Simulation summary

PBEsol+DMFT run on monoclinic WPt2Ni2 intermetallic [C2/m] finished: largest lasting magnetic moment of any d shell in the paramagnetic regime = 0.101 μB, max. instantaneous d moment = 1.035 μB, mass enhancement m*/m = 1.244